First-principles data

When a vacancy on the Ru sublattice (VRu) in RuPS (space group P2<sub>1</sub>/c, monoclinic) is calculated with r2SCAN with HSE06 band edges (remark: further charges may be stable), the unpaired-electron count n<sub>unp</sub> at a net charge of +1 is 1, the unpaired-electron count n<sub>unp</sub> at a net charge of 0 is 2, the unpaired-electron count n<sub>unp</sub> at a net charge of -1 is 1 and the unpaired-electron count n<sub>unp</sub> at a net charge of -2 is 0.00.
We ran r2SCAN with HSE06 band edges on interstitial O (O<sub>i</sub>) in cristobalite-type BAsO<sub>4</sub> and found that its unpaired-electron count n<sub>unp</sub> at a net charge of +3 is 1, its unpaired-electron count n<sub>unp</sub> at a net charge of +2 is 2, its unpaired-electron count n<sub>unp</sub> at a net charge of +1 is 1, its unpaired-electron count n<sub>unp</sub> at a net charge of 0 is 0.00, its unpaired-electron count n<sub>unp</sub> at a net charge of -1 is 1 and its unpaired-electron count n<sub>unp</sub> at a net charge of -2 is 0.00.